DFT results

At the HSE06 level, Au3AlGa2Se6 (C2/m) (remark: doubtful: it includes the strain energy of another functional's geometry) shows a mixing enthalpy with respect to R-3m AuAlSe2 and R-3m AuGaSe2 of 1.254 meV per atom.